FeGa$_{3}$ [P4$_{2}$/mnm, No. 136]
functional: vdW-DF-cx
theoretical smallest direct gap: 0.640 eV

TlBiSeTe [R3m, No. 160]
functional: GLLB-SC
theoretical smallest direct gap: 0.476 eV